compound & space group & case & method & remark & result \\
\hline
InAlP₂ (P-4m2) with 6.25% Te substitution for P (1.4×10²¹ cm⁻³) & - & ordered alloy, periodic dopants in charge state q = 0, undoped lattice parameters from r2SCAN, w/o SOC & TASK on r2SCAN geometries & the same calculation in HSE06 missed its lab check; the sampled k-points may miss some valleys & optical effective mass of the undoped host with the same number of electrons added in a jellium background 0.455 m0; bare plasma energy of the jellium-doped host at the same electron density 2.03 eV \\
amorphous As2Se3 & - & reaction As-Se + H2 → As-H + H-Se of one molecule with one As-Se bond, at one 2.46 Å bond picked as typical, with the attacked As bonded to 3 Se, and the leaving Se to 1 Se and 1 As at an angle of 108° to the bond & PBE0-D3(BJ) on r2SCAN+rVV10 geometries & not checked against measurements; a learned potential made the glass & energy of the molecular precursor state relative to the gas-phase molecule plus the empty glass 0.38 eV \\
baddeleyite-type hafnium(IV) oxide & - & (Si_Hf–V_O) defect complex, at the O site with 3 Hf neighbors (average distance 2.08 Å), spin moment 1 μB in the +1 charge state and 0 μB in the 0 charge state, with the +1 charge state in a metastable structure & r2SCAN & one charge is never the lowest (negative U); such barriers missed their lab check, and real ones can be far lower & E_b,n (classical, CC diagram, q = +1 before capture) 0.08 eV; Marcus activation energy for electron capture by the defect in charge state +1 0.06 eV \\
a-InGaZnO (In:Ga:Zn = 1:3:2) & - & O atom (bonded to 2 Ga and 2 Zn; 3.56 Å from the defect) at interstitial H (charge -1; as a hydroxyl; nearest metals Zn at 2.7 Å, Ga at 2.7 Å, Ga at 2.9 Å, In at 2.9 Å and Ga at 3.2 Å) & r2SCAN & not checked against measurements; a learned potential made the glass; metals trap two of the electrons, and in HSE06 such forms are almost never as stable as charge +1; without the cell's charged background, about 0.2 eV higher per unit of positive charge; with the core hole its sign may differ & initial-state O 1s core-level shift (CLS) from the mean O binding energy in the defect-free film 0.99 eV; O 1s binding energy shift in the initial-state approximation, relative to the same atom without the defect 0.06 eV \\
amorphous HfO2 on amorphous InGaZn4O7 & - & added F atom (bonded to 3 Hf at 2.17 to 2.37 Å; 1.8 Å into the amorphous HfO2 from the interface) at an O vacancy with added F (charge +1; 1.8 Å into the amorphous HfO2 from the interface) in a stack & r2SCAN ΔSCF on HSE06 geometries & atoms' shifts narrowly missed their lab check; one small model of the interface & core-level F 1s binding energy (on a scale that puts the mean O 1s line of the amorphous HfO2 at 531 eV, calibrated to one measured line of each element) 686.94 eV \\
zincblende gallium(III) antimonide & #216 & Ga_Sb, charge-state-specific ground-state geometry & HSE06 & not checked against measurements & ε(-1/-2) − E_VBM at ΔV/V = -1.5% (hydrostatic) 0.201 eV; ε(-1/-2) − E_VBM at ΔV/V = +1.5% (hydrostatic) 0.196 eV; charge transition level ε(-1/-2) relative to the VBM at -2% biaxial strain in the (001) plane, most favorable defect orientation 0.185 eV; charge transition level ε(-1/-2) relative to the VBM at +2% biaxial strain in the (001) plane, most favorable defect orientation 0.112 eV; thermodynamic transition level (-1/-2) relative to the valence band maximum, uniaxial stress along [110] giving -1% strain, energetically preferred orientation 0.181 eV; thermodynamic transition level (-1/-2) relative to the valence band maximum, uniaxial stress along [110] giving +1% strain, energetically preferred orientation 0.183 eV \\
polar Pca2_1 Hf₀.₅Zr₀.₅O₂(001) slab between two RuAl(110) electrodes held at the same potential & - & 8 cation planes thick, ordered alloy, CsCl-type RuAl strained to fit the film, abrupt single-domain model, polarization counted from cubic fluorite, with 1 O removed for each outermost cation at its top interface, polarized toward the top interface, at the interface that the polarization points away from & r2SCAN+rVV10 & not checked against measurements & areal density of contacts between zirconium in the film and ruthenium in the electrode 6.3 per nm²; shortest Zr(film)–Ru(electrode) distance 2.68 Å; average Zr–Ru contact length (Zr in the film, Ru in the electrode) 3.21 Å; areal density of contacts between hafnium in the film and ruthenium in the electrode 6.3 per nm²; shortest Hf(film)–Ru(electrode) distance 2.71 Å; average Hf–Ru contact length (Hf in the film, Ru in the electrode) 3.28 Å \\
NiSi & Pnma & dissolved Sc, rich limits set by the pure elements or spontaneous vacancies, ignoring other compounds & RPBE on r2SCAN geometries & the same calculation in r2SCAN missed its lab check; this route is in doubt & equilibrium E_a for Ni-vacancy-assisted diffusion from the ground-state site, Ni-rich 5.88 eV; equilibrium activation energy for diffusion by the Ni vacancy mechanism, relative to its most stable site (Si-rich limit) 3.10 eV \\
adjacent substitutional niobium (on the tungsten site) and oxygen (on the selenium site) in free-standing monolayer 2H-WSe₂ & - & - & r2SCAN+rVV10 & a lower bound, as the guest's own compounds aren't counted; not checked against measurements & formation energy E_f (q = 0, W-rich, μ_Nb from bcc Nb, μ_O from O₂ gas) -3.74 eV; formation energy E_f (q = 0, Se-rich, μ_Nb from bcc Nb, μ_O from O₂ gas) -4.55 eV \\
product complex of the vapor-phase ligand exchange Pt(C5H7O2)2 + BCl₃ → Pt(C5H7O2)Cl + BCl₂OC(CH₃)(CHC(CH₃)(O)) & - & singlet; acac: acetylacetonate & r2SCAN-D4//ωB97X-D3(BJ) & not checked against measurements & enthalpy minus the summed enthalpies of the isolated reactants, all at 298 K -127.0 kJ mol⁻¹ \\
decomposition of chemisorbed or physisorbed CHCHCHCH to surface-bound CHCHCCH and H on Hf/N-terminated HfN(100) & - & - & r2SCAN+rVV10//rev-vdW-DF2 & not checked against measurements & energy of reaction with all species adsorbed separately 0.42 eV \\
hexagonal AlTi₂N & #194 & Ta diffusion by exchange with a vacancy, substitutional on the Al site, paired with V_Al & r2SCAN & this method missed its lab check; diffusion in real samples may be far faster & E_a for diffusion, equilibrium c_v, vs. bulk Al 4.29 eV \\
amorphous In-Ga-Zn oxide (In:Ga:Zn = 3:2:1) & - & Ga atom (bonded to 5 O; 2.38 Å from the defect) at interstitial H (charge -1; as a hydroxyl; nearest metals Ga at 2.4 Å, Ga at 2.5 Å, In at 2.6 Å, In at 2.9 Å and Ga at 3.3 Å) & HSE06 on r2SCAN geometries & such values missed their lab check; a learned potential made the glass; metals trap two of the electrons, and in HSE06 such forms are almost never as stable as charge +1; the sign means little, as η is near 1 & ⁷¹Ga quadrupolar coupling constant C_Q -23.1 MHz \\
hafnon (hafnium(IV) silicate) & - & Zn_Hf, net magnetization 0 μB (q = 0), 1 μB (q = -1), metastable geometry for q = -1 & HISS & a lower electronic state was found; one charge is never the lowest (negative U); such values missed their lab check & vertical emission energy for radiative capture of an electron by the defect in charge state 0 0.85 eV; vertical absorption energy for exciting a valence band electron to the defect at charge 0 7.36 eV \\
an O vacancy with added NH near the interface of amorphous SiO2 on monolayer MoS2 & - & 1.8 Å into the amorphous SiO2 from interface 1 & HSE06+D3(BJ) & one site in one model; not checked against measurements & binding energy of NH at the defect relative to a free NH radical (positive if bound), same charge 0 before and after 6.96 eV; binding energy (positive if bound) relative to a free NH radical (Fermi level at mid-gap of monolayer MoS2) 6.96 eV; binding energy (positive if bound) relative to a free NH radical (Fermi level at the CBM of monolayer MoS2) 6.96 eV \\
chd adsorbed on Mo(110) precovered with 10.7 F per nm² & - & 1.12 nm² cell, chd: 1,3-cyclohexadiene & rev-vdW-DF2 & this method missed its lab check on clean surfaces; the layer rearranges into a higher form than its reference, and a lower one may exist; the layer has a lower arrangement that the search missed & adsorption energy, with more negative values meaning stronger binding -2.22 eV; shift in adsorption energy vs. the clean surface (positive if weaker) 0.45 eV \\
removal of NCO from gaseous Y(NCO)₃ to leave Y(NCO)₂ & - & - & r2SCAN-D4//ωB97X-D3(BJ) & not checked against measurements & BDE at 0 K 5.18 eV \\
zinc-blende AlP & F-43m & Mn on Al's site & r2SCAN & - & unpaired-electron count n_unp at a net charge of +1 3; unpaired-electron count n_unp at a net charge of 0 4; unpaired-electron count n_unp at a net charge of -1 5; Mn local moment for q = +1 (PAW sphere) 3.51 μ_B; Mn local moment for q = 0 (PAW sphere) 3.88 μ_B; Mn local moment for q = -1 (PAW sphere) 4.18 μ_B \\
tetragonal (P42/nmc) HfO₂ doped with Ca on 3.12% of the cation sites, with compensating vacancies on 1.56% and uncompensated vacancies on 1.56% of the O sites & - & zero stress, one Hf₃₁CaO₆₂ special quasirandom structure (SQS) & r2SCAN+rVV10 & the tetragonal cell is distorted, and is tetragonal only on average & mean BEC of Ca 2.54 e; mean BEC of Hf 5.15 e; mean BEC of O -2.62 e \\
a-InGaZnO (In:Ga:Zn = 3:1:1) & - & O atom (bonded to 2 In and 2 Zn; 2.81 Å from the defect) at an O vacancy (charge 0; the missing O was bonded to 2 In and 2 Zn; nearest metals Zn at 1.4 Å, Zn at 1.5 Å, In at 2.4 Å, In at 2.6 Å and Zn at 3.6 Å) & HSE06 on r2SCAN geometries & such values missed their lab check; a learned potential made the glass & C_Q(¹⁷O) -3.16 MHz \\
bare monoclinic WO3(001) & - & etch step *W + *OH + HCl(g) → *W-Cl + H2O(g) (HCl turning OH into H2O; once the site has reacted with 1 HCl), 1.08 nm² cell & r2SCAN+rVV10 & not checked against measurements & initial-state adsorption energy E_ads (negative values indicate binding) -0.69 eV; reaction energy from the separated reactants to the separated products 1.53 eV; reaction energy before product desorption, relative to the separated reactants -0.77 eV \\
HfZrO4 & Pc & N on O's site, on the O site with 2 Hf + 2 Zr neighbours at a mean 2.19 Å, net spin 1 μB at charge +4 and 0 μB at charge +3 & HSE06 & it has rearranged away from the named sites; one charge is never the lowest (negative U) & (3+/4+) transition level above the valence band 1.13 eV; (3+/4+) transition level below the conduction band 4.49 eV \\
reaction Pt(cod)* + O* → Pt* + cyclo[CH(O)CH₂CH₂CHCHCH₂CH₂CH]* on Pt(111) & - & cod: 1,5-cyclooctadiene & optB88-vdW//rev-vdW-DF2 & the same calculation in rev-vdW-DF2 missed its lab check; the saddle is only one stage's, and another may be higher; DFT didn't follow the whole path & energy barrier measured from the isolated adsorbed reactants 2.54 eV \\
reaction Ir(EtCp)(cod)* → Ir(cyclo[C(CHCH3)CHCHCHCH])(cod)* + H* on Ir(211) precovered with 7.7 O per nm² & - & 1.82 nm² cell, cod: 1,5-cyclooctadiene & rev-vdW-DF2 & this method missed its lab check on clean surfaces' barriers; the clean surface was searched harder than the layer; it binds differently on the clean surface & TS energy shift, covered minus clean surface, gas-referenced 2.56 eV \\